Simulation summary

[HSE06 + SOC] LaAl₃(BO₃)₄ (#155), n-type carriers: Seebeck coefficient (1e+18 cm⁻³ doping, 600 K) = -711 uV/K, Seebeck coefficient (1e+19 cm⁻³ doping, 600 K) = -513 uV/K, Seebeck coefficient (1e+20 cm⁻³ doping, 600 K) = -316 uV/K, Seebeck coefficient (1e+21 cm⁻³ doping, 600 K) = -131 uV/K
[r2SCAN + SOC] La4N2Se3 (C2/c), holes: Seebeck coefficient (1e+18 cm⁻³ doping, 600 K) = 749 uV/K, Seebeck coefficient (1e+19 cm⁻³ doping, 600 K) = 551 uV/K, Seebeck coefficient (1e+20 cm⁻³ doping, 600 K) = 353 uV/K, Seebeck coefficient (1e+21 cm⁻³ doping, 600 K) = 160 uV/K
[HSE06 + SOC] AgHg₂GaS₄ (#121), hole carriers: Seebeck coefficient (1e+18 cm⁻³ doping, 600 K) = 704 uV/K, Seebeck coefficient (1e+19 cm⁻³ doping, 600 K) = 506 uV/K, Seebeck coefficient (1e+20 cm⁻³ doping, 600 K) = 312 uV/K, Seebeck coefficient (1e+21 cm⁻³ doping, 600 K) = 142 uV/K
[HSE06 + SOC] TiO(SO₄) (#62), n-type carriers: Seebeck coefficient (1e+18 cm⁻³ doping, 600 K) = -734 uV/K, Seebeck coefficient (1e+19 cm⁻³ doping, 600 K) = -535 uV/K, Seebeck coefficient (1e+20 cm⁻³ doping, 600 K) = -336 uV/K, Seebeck coefficient (1e+21 cm⁻³ doping, 600 K) = -126 uV/K
[r2SCAN + SOC] Sr₄SbAsO (#107), hole carriers: Seebeck coefficient (1e+18 cm⁻³ doping, 600 K) = 568 uV/K, Seebeck coefficient (1e+19 cm⁻³ doping, 600 K) = 371 uV/K, Seebeck coefficient (1e+20 cm⁻³ doping, 600 K) = 186 uV/K, Seebeck coefficient (1e+21 cm⁻³ doping, 600 K) = 63 uV/K
[r2SCAN + SOC] Bi(SO₃)F (#11), n-type carriers: Seebeck coefficient (1e+18 cm⁻³ doping, 600 K) = -676 uV/K, Seebeck coefficient (1e+19 cm⁻³ doping, 600 K) = -478 uV/K, Seebeck coefficient (1e+20 cm⁻³ doping, 600 K) = -284 uV/K, Seebeck coefficient (1e+21 cm⁻³ doping, 600 K) = -118 uV/K
[r2SCAN + SOC] Li₂CaTa₂O₇ (#63), hole carriers (remark: The holes are so heavy that they may hop rather than move in bands, which the calculation assumes): Seebeck coefficient (1e+18 cm⁻³ doping, 600 K) = 847 uV/K, Seebeck coefficient (1e+19 cm⁻³ doping, 600 K) = 649 uV/K, Seebeck coefficient (1e+20 cm⁻³ doping, 600 K) = 451 uV/K, Seebeck coefficient (1e+21 cm⁻³ doping, 600 K) = 256 uV/K
[HSE06 + SOC] La₃AgSiS₇ (#173), n-type carriers: Seebeck coefficient (1e+18 cm⁻³ doping, 600 K) = -615 uV/K, Seebeck coefficient (1e+19 cm⁻³ doping, 600 K) = -416 uV/K, Seebeck coefficient (1e+20 cm⁻³ doping, 600 K) = -219 uV/K, Seebeck coefficient (1e+21 cm⁻³ doping, 600 K) = -35 uV/K
[r2SCAN + SOC] Al₂SnO₄ (#40), hole carriers: Seebeck coefficient (1e+18 cm⁻³ doping, 600 K) = 785 uV/K, Seebeck coefficient (1e+19 cm⁻³ doping, 600 K) = 587 uV/K, Seebeck coefficient (1e+20 cm⁻³ doping, 600 K) = 389 uV/K, Seebeck coefficient (1e+21 cm⁻³ doping, 600 K) = 197 uV/K
[HSE06 + SOC] Ba₂SrB₆O₁₂ (#167), hole carriers: Seebeck coefficient (1e+18 cm⁻³ doping, 600 K) = 752 uV/K, Seebeck coefficient (1e+19 cm⁻³ doping, 600 K) = 553 uV/K, Seebeck coefficient (1e+20 cm⁻³ doping, 600 K) = 354 uV/K, Seebeck coefficient (1e+21 cm⁻³ doping, 600 K) = 150 uV/K
[r2SCAN + SOC] schafarzikite-type ZnSb₂O₄, n-type carriers: Seebeck coefficient (1e+18 cm⁻³ doping, 600 K) = -710 uV/K, Seebeck coefficient (1e+19 cm⁻³ doping, 600 K) = -512 uV/K, Seebeck coefficient (1e+20 cm⁻³ doping, 600 K) = -315 uV/K, Seebeck coefficient (1e+21 cm⁻³ doping, 600 K) = -127 uV/K
[r2SCAN + SOC] NaCl-type ScBi, n-type carriers (remark: The undoped crystal's own electrons and holes change the coefficient by 10 μV/K or more up to 10²¹ per cm³ at 300 K, up to 10²¹ at 600 K and up to 10²¹ at 900 K, and the second set's often at heavier doping and lower temperature too. Those values hang on the overlap, and on giving electrons and holes the same relaxation time. r2SCAN can close a real gap. HSE06 gives these bands no gap): Seebeck coefficient (1e+18 cm⁻³ doping, 600 K) = -11 uV/K, Seebeck coefficient (1e+19 cm⁻³ doping, 600 K) = -11 uV/K, Seebeck coefficient (1e+20 cm⁻³ doping, 600 K) = -11 uV/K, Seebeck coefficient (1e+21 cm⁻³ doping, 600 K) = -14 uV/K